DFT results

Calculations on a C atom (in C8H22N2Si; bonded to N and 3 C; C-N 1.48 Å, C-C 1.53 Å) of reacted SiH2(NHtBu)2 (turned into C8H23N2Si (with H from the slab, on Ru)) on Ru(0001) surface with a monolayer of hydrogen adsorbed at fcc hollow sites (coverage 0.63 per nm²) with r2SCAN ΔSCF on r2SCAN+rVV10 geometries (remark: not checked against measurements; other products may be lower; the hole is probably overscreened in this small cell; a charge-transfer final state, so the main line may lie higher) yield a core-level C 1s binding-energy shift (relative to C bonded to N and 3 C in gaseous SiH2(NHtBu)2, after adding the adsorbate-free surface's work function) of 0.22 eV and a final-state (screening) part of the C 1s shift (relative to C bonded to N and 3 C in gaseous SiH2(NHtBu)2, after adding the adsorbate-free surface's work function) of -1.43 eV.
With HSE06 ΔSCF on r2SCAN+rVV10 geometries, we obtain for a C atom (in C13H17HfO; bonded to H, 2 C and Hf; one of 8 alike) of the adsorbed product of the step N-H* + Hf(MeCp)2Me(OMe) → N-Hf(MeCp)2(OMe)* + CH4 on β-Si$_{3}$N$_{4}$ (0001) with surface densities of 6.0 nm⁻² for NH$_{2}$ and 6.0 nm⁻² for NH (coverage 0.67 per nm²) (remark: not checked against measurements; the product may have lower forms) a core-level C 1s binding-energy shift (relative to C bonded to H, 2 C and Hf in gaseous Hf(MeCp)2Me(OMe), a mean over 4 such atoms) of -0.99 eV.
Calculations on a C atom (in C11H24N3Zr; bonded to 3 H and N; one of 6 alike) of reacted ZrCp(NMe2)3 (turned into C11H24N3Zr (with H from the slab, on O)) on hydroxylated anatase TiO2(001), with 4.7 terminal OH per nm² (coverage 0.78 per nm²) with HSE06 ΔSCF on r2SCAN+rVV10 geometries (remark: not checked against measurements; the real surface's full reconstruction is left out; other products may be lower) yield a core-level C 1s binding-energy shift (relative to C bonded to 3 H and N in gaseous ZrCp(NMe2)3) of -0.14 eV.
With r2SCAN ΔSCF, we obtain for gold at the silicon position (Au$_{\mathrm{Si}}$) in 4H-silicon carbide (No. 186) (4H polytype, charge -3, on the Si site with 4 C at 1.89 to 1.90 Å, atom: C with 3 Si at 1.80 Å and 1 Au at 2.18 Å, 2.2 Å from the defect) (remark: such values missed their lab check) a core-level C 1s binding-energy shift (relative to the same site in the perfect crystal) of -2.21 eV, a core-level C 1s binding-energy shift (relative to the mean over C's sites in the perfect crystal) of -2.23 eV, an initial-state part of the C 1s shift (relative to the same site in the perfect crystal) of -2.00 eV and a final-state (screening) part of the C 1s shift (relative to the same site in the perfect crystal) of -0.21 eV.
Calculations on a C atom (in C4F4; bonded to 2 F and C, and to Al of the surface) of reacted hexafluorobutadiene (split into 2 × F (on Al) and C4F4 (on Al)) on bare Al(111) (coverage 0.91 per nm²) with r2SCAN ΔSCF on r2SCAN+rVV10 geometries (remark: not checked against measurements; other products may be lower) yield a core-level C 1s binding-energy shift (relative to C bonded to 2 F and C in gaseous C4F6, after adding the adsorbate-free surface's work function) of -4.85 eV, an initial-state part of the C 1s shift (relative to C bonded to 2 F and C in gaseous C4F6, after adding the adsorbate-free surface's work function) of -2.25 eV and a final-state (screening) part of the C 1s shift (relative to C bonded to 2 F and C in gaseous C4F6, after adding the adsorbate-free surface's work function) of -2.60 eV.
Calculations on a C atom (in C5H5MgO3; bonded to H and 2 C; C-C 1.36 to 1.50 Å) of the adsorbed product of the step O-Mg(C5H5)* + O3 → O-Mg(C5H5O3)* (earlier: MgCp2 binds at O-H and loses Cp as CpH) on hydroxylated MgO(111) surface with 13.1 bridging OH groups per nm² (coverage 1.09 per nm²) with HSE06 ΔSCF on r2SCAN+rVV10 geometries (remark: not checked against measurements; the product may have lower forms) yield a core-level C 1s binding-energy shift (relative to C bonded to H, 2 C and Mg in gaseous MgCp2) of -3.09 eV.
Calculations on a C atom (bonded to 2 H, C and Zn) of intact adsorbed ZnEt2 on (0001) face of wurtzite-structure ZnO after hydroxylation, carrying 5.6 OH bridges per nm² (coverage 0.92 per nm²) with r2SCAN ΔSCF on r2SCAN+rVV10 geometries (remark: not checked against measurements; the slab has an unscreened polarization field; at best metastable, as a reacted form is lower; a bond of the surface opens) yield a core-level C 1s binding-energy shift (relative to C bonded to 2 H, C and Zn in gaseous ZnEt2) of -2.25 eV, an initial-state part of the C 1s shift (relative to C bonded to 2 H, C and Zn in gaseous ZnEt2) of -0.62 eV and a final-state (screening) part of the C 1s shift (relative to C bonded to 2 H, C and Zn in gaseous ZnEt2) of -1.63 eV.
With PBEsol ΔSCF on r2SCAN+rVV10 geometries, we obtain for a C atom (bonded to 2 H, C and Zn) of intact adsorbed ZnEt2 on clean W(110) (coverage 0.88 per nm²) (remark: not checked against measurements; at best metastable, as a reacted form is lower) a core-level C 1s binding-energy shift (relative to C bonded to 2 H, C and Zn in gaseous ZnEt2, after adding the adsorbate-free surface's work function) of -1.52 eV.
Calculations on a C atom (in a molecule with no bond to the surface; bonded to 3 H and N; one of 4 alike) of intact adsorbed Hf(NEtMe)4 on α-cristobalite SiO2(101) with 2.4 OSiMe3 and 2.4 OH per nm² (coverage 0.61 per nm²) with HSE06 ΔSCF on r2SCAN+rVV10 geometries (remark: not checked against measurements; one of several forms of this termination) yield a core-level C 1s binding-energy shift (relative to C bonded to 3 H and N in gaseous Hf(NEtMe)4, a mean over 4 such atoms) of -0.86 eV.
Calculations on a C atom (in C10H24N3W; bonded to N and 3 C; one of 2 alike) of the adsorbed product of the step W(NtBu)2(NMe2)2 → W(NtBu)2(NMe2)* + NMe2* on bare TiN (100) substrate (coverage 0.86 per nm²) with RPBE ΔSCF on r2SCAN+rVV10 geometries (remark: not checked against measurements; the product may have lower forms; the hole is probably overscreened in this small cell; a charge-transfer final state, so the main line may lie higher) yield a core-level C 1s binding-energy shift (relative to C bonded to N and 3 C in gaseous W(NtBu)2(NMe2)2, after adding the adsorbate-free surface's work function) of -1.52 eV.
Calculations on a C atom (bonded to 3 H and O; one of 4 alike) of intact adsorbed Hf(OMe)4 on ZrO$_{2}$($\bar{1}$11) (monoclinic, hydroxylated, bridging OH at 4.5 nm⁻²) (coverage 0.75 per nm²) with PBEsol ΔSCF on r2SCAN+rVV10 geometries (remark: not checked against measurements; a bond of the surface opens) yield a core-level C 1s binding-energy shift (relative to C bonded to 3 H and O in gaseous Hf(OMe)4) of -0.70 eV.
Calculations on a C atom (bonded to 4 Si at 1.94 to 1.96 Å; 1.2 Å from the defect's centre; 0.6 Å into the 4H-SiC from the interface at the C face (000-1) of 4H-SiC) at an O vacancy (charge 0; 0.6 Å into the amorphous SiO2 from the interface at the C face (000-1) of 4H-SiC) in a stack of N-incorporated SiO$_{2}$ on the polar surfaces of 4H-SiC with PBEsol ΔSCF on HSE06 geometries (remark: atoms' shifts narrowly missed their lab check; one small model of the interface; a lower structure may be missing) yield a core-level C 1s binding-energy shift (relative to the mean line inside the 4H-SiC without the defect) of 0.97 eV, an initial-state part of the C 1s shift (relative to the mean line inside the 4H-SiC without the defect) of 0.94 eV and a final-state (screening) part of the C 1s shift (relative to the mean line inside the 4H-SiC without the defect) of 0.03 eV.
Calculations on a C atom (bonded to H and 2 C; C-C 1.39 Å) of intact adsorbed pyridine on bare amorphous Al2O3 (coverage 0.90 per nm²) with r2SCAN ΔSCF on r2SCAN+rVV10 geometries (remark: not checked against measurements; one small patch, and a learned potential made the glass; a bond of the surface opens; less sure, as electrons probably drifted into a level that the hole pulls down) yield a core-level C 1s binding-energy shift (relative to C bonded to H and 2 C in gaseous pyridine, 1.39 and 1.39 Å from its heavy neighbours) of 1.40 eV and a final-state (screening) part of the C 1s shift (relative to C bonded to H and 2 C in gaseous pyridine, 1.39 and 1.39 Å from its heavy neighbours) of -0.86 eV.
Calculations on a C atom (bonded to 2 H, C and Zn; C-C 1.53 Å, C-Zn 1.92 Å) of intact adsorbed ZnEt2 on surface-fluorinated ($\bar{1}$11)-oriented monoclinic HfO$_{2}$ (fluorine areal density 18.3 nm⁻²) (coverage 0.76 per nm²) with r2SCAN ΔSCF on r2SCAN+rVV10 geometries (remark: not checked against measurements; the surface is metastable, as it has a lower form; a bond of the surface opens) yield a core-level C 1s binding-energy shift (relative to C bonded to 2 H, C and Zn in gaseous ZnEt2) of -0.40 eV, an initial-state part of the C 1s shift (relative to C bonded to 2 H, C and Zn in gaseous ZnEt2) of 0.52 eV and a final-state (screening) part of the C 1s shift (relative to C bonded to 2 H, C and Zn in gaseous ZnEt2) of -0.92 eV.
Calculations on a C atom (in C5H2F6O2; bonded to H and 2 C) of reacted hexafluoroacetylacetone (enol) (inserted into a surface Ge-Si bond) on Si0.5Ge0.5(100), with OH on each dimer's Si and H on its Ge, on alternate sides of the row (coverage 0.82 per nm²) with PBEsol ΔSCF on r2SCAN+rVV10 geometries (remark: not checked against measurements; one random arrangement of the alloy; other products may be lower) yield a core-level C 1s binding-energy shift (relative to C bonded to H and 2 C in gaseous Hhfac) of -2.79 eV.
Calculations on a C atom (bonded to H and 2 C; one of 2 alike) of intact adsorbed MgCp2 on Ge(100)-p(2×2) (clean, buckled dimers) (coverage 0.78 per nm²) with PBEsol ΔSCF on r2SCAN+rVV10 geometries (remark: not checked against measurements; partly dissociated, with a bond stretched by over 18%; less sure, as electrons probably drifted into a level that the hole pulls down) yield a core-level C 1s binding-energy shift (relative to C bonded to H, 2 C and Mg in gaseous MgCp2) of -1.19 eV.
With HSE06 ΔSCF on r2SCAN+rVV10 geometries, we obtain for a C atom (in C2H3O2; bonded to 3 H and C) of the adsorbed product of the step OH* + AcOH → OAc* + H2O on hydroxylated β-Ga2O3(010), with 5.8 terminal OH and 5.8 bridging OH per nm² (coverage 0.73 per nm²) (remark: not checked against measurements; the product may have lower forms) a core-level C 1s binding-energy shift (relative to C bonded to 3 H and C in gaseous AcOH) of -0.84 eV.
With PBEsol ΔSCF on r2SCAN+rVV10 geometries, we obtain for a C atom (bonded to 3 H and Zn, and to Ti of the surface; one of 2 alike) of intact adsorbed ZnMe2 on pristine C54 TiSi$_{2}$(001) (coverage 0.64 per nm²) (remark: not checked against measurements; the thin slab distorts; the surface is metastable, as it has a lower form) a core-level C 1s binding-energy shift (relative to C bonded to 3 H and Zn in gaseous ZnMe2, after adding the adsorbate-free surface's work function) of -1.82 eV.
Calculations on a C atom (bonded to 3 H and Si; C-Si 1.85 Å) of intact adsorbed SiMe2(NMe2)2 on pristine bixbyite-type In$_{2}$O$_{3}$(111) (coverage 0.56 per nm²) with r2SCAN ΔSCF on r2SCAN+rVV10 geometries (remark: not checked against measurements) yield a core-level C 1s binding-energy shift (relative to C bonded to 3 H and Si in gaseous SiMe2(NMe2)2) of 0.06 eV, an initial-state part of the C 1s shift (relative to C bonded to 3 H and Si in gaseous SiMe2(NMe2)2) of 1.15 eV and a final-state (screening) part of the C 1s shift (relative to C bonded to 3 H and Si in gaseous SiMe2(NMe2)2) of -1.09 eV.
With r2SCAN ΔSCF on r2SCAN+rVV10 geometries, we obtain for a C atom (bonded to H, 2 C and Ru; C-C 1.49 to 1.50 Å, C-Ru 2.16 Å) of intact adsorbed RuCp2 on clean Rh(111) (coverage 1.01 per nm²) (remark: not checked against measurements; partly dissociated, with a bond stretched by over 18%; at best metastable, as a reacted form is lower) a core-level C 1s binding-energy shift (relative to C bonded to H, 2 C and Ru in gaseous RuCp2, after adding the adsorbate-free surface's work function) of -1.32 eV, an initial-state part of the C 1s shift (relative to C bonded to H, 2 C and Ru in gaseous RuCp2, after adding the adsorbate-free surface's work function) of 1.22 eV and a final-state (screening) part of the C 1s shift (relative to C bonded to H, 2 C and Ru in gaseous RuCp2, after adding the adsorbate-free surface's work function) of -2.54 eV.
Calculations on a C atom (in CH3; bonded to 3 H, and to P of the surface) of reacted InMe3 (split into C2H6In (on In and P) and CH3 (on P)) on bare InP (110) substrate (coverage 0.68 per nm²) with HSE06 ΔSCF on r2SCAN+rVV10 geometries (remark: not checked against measurements; other products may be lower) yield a core-level C 1s binding-energy shift (relative to C bonded to 3 H and In in gaseous InMe3) of 0.18 eV.
Calculations on a C atom (bonded to 3 H and C; one of 2 alike) of intact adsorbed Ru(EtCp)2 on bare AlN(10-10) (coverage 0.59 per nm²) with PBEsol ΔSCF on r2SCAN+rVV10 geometries (remark: not checked against measurements; partly dissociated, with a bond stretched by over 18%) yield a core-level C 1s binding-energy shift (relative to C bonded to 3 H and C in gaseous Ru(EtCp)2) of 0.03 eV.
Calculations on a C atom (bonded to 3 H and C, and to Mo of the surface) of intact adsorbed Ta(NtBu)(NEt2)3 on bare Mo(110) (coverage 0.65 per nm²) with RPBE ΔSCF on r2SCAN+rVV10 geometries (remark: not checked against measurements) yield a core-level C 1s binding-energy shift (relative to C bonded to 3 H and C in gaseous Ta(NtBu)(NEt2)3, a mean over 6 such atoms, after adding the adsorbate-free surface's work function) of -0.97 eV.
Calculations on a C atom (in C6H18N3Ti; bonded to 3 H and N; one of 6 alike) of the adsorbed product of the step Si-H* + Ti(NMe2)4 → Si-Ti(NMe2)3* + HNMe2 on H–Si(100)(2×1) with one Si–H bond per dimer atom (coverage 0.85 per nm²) with PBEsol ΔSCF on r2SCAN+rVV10 geometries (remark: not checked against measurements; the product may have lower forms) yield a core-level C 1s binding-energy shift (relative to C bonded to 3 H and N in gaseous Ti(NMe2)4, a mean over 8 such atoms) of 0.09 eV.
Calculations on a C atom (bonded to 3 H and Al) of intact adsorbed AlMeCl2 on Si-terminated bare CoSi$_{2}$(111) surface (outermost trilayer Si-Co-Si) (coverage 0.91 per nm²) with RPBE ΔSCF on r2SCAN+rVV10 geometries (remark: not checked against measurements; at best metastable, as a reacted form is lower) yield a core-level C 1s binding-energy shift (relative to C bonded to 3 H and Al in gaseous AlMeCl2, after adding the adsorbate-free surface's work function) of -2.12 eV.
Calculations on a C atom (bonded to 2 H and C, and to 2 Co of the surface; one of 2 alike) of intact adsorbed C2H4 on clean Co(0001) (coverage 1.19 per nm²) with r2SCAN ΔSCF on r2SCAN+rVV10 geometries (remark: not checked against measurements) yield a core-level C 1s binding-energy shift (relative to C bonded to 2 H and C in gaseous C2H4, after adding the adsorbate-free surface's work function) of -1.78 eV, an initial-state part of the C 1s shift (relative to C bonded to 2 H and C in gaseous C2H4, after adding the adsorbate-free surface's work function) of 1.99 eV and a final-state (screening) part of the C 1s shift (relative to C bonded to 2 H and C in gaseous C2H4, after adding the adsorbate-free surface's work function) of -3.77 eV.
With HSE06 ΔSCF on r2SCAN+rVV10 geometries, we obtain for a C atom (in C5H7O2; bonded to H and 2 C) of reacted acetylacetone (enol) (split into C5H7O2 (on Sn) and H (on O)) on clean rutile SnO$_{2}$(110) (coverage 0.78 per nm²) (remark: not checked against measurements; other products may be lower) a core-level C 1s binding-energy shift (relative to C bonded to H and 2 C in gaseous Hacac) of 0.11 eV.
Calculations on a C atom (bonded to 3 H and Si) of gaseous methylsilane (SiH3Me) (isolated molecule) with all-electron r2SCAN ΔSCF on r2SCAN+rVV10 geometries yield a core-level C 1s binding-energy shift (relative to C bonded to 4 H in gaseous CH4) of -0.43 eV.